Calculated properties

When a Zn atom (bonded to 4 O; 3.40 Å from the defect) at interstitial H (charge -1; as H on metal; nearest metals Ga at 1.6 Å, Zn at 1.8 Å, Ga at 3.0 Å, Ga at 3.1 Å and Ga at 3.2 Å) in amorphous gallium zinc oxide with an atomic Ga:Zn ratio of 2:1 is calculated with DFT (r2SCAN) (remark: not checked against measurements; a learned potential made the glass; usually not the lowest form at this charge; includes a lasting rearrangement of the glass; without the cell's charged background, about 0.2 eV higher per unit of positive charge; with the core hole its sign may differ), the initial-state Zn 1s core-level binding energy shift relative to the Zn average in the defect-free film is 0.14 eV and the initial-state chemical shift of the Zn 1s XPS binding energy from the same atom's defect-free value is 0.41 eV.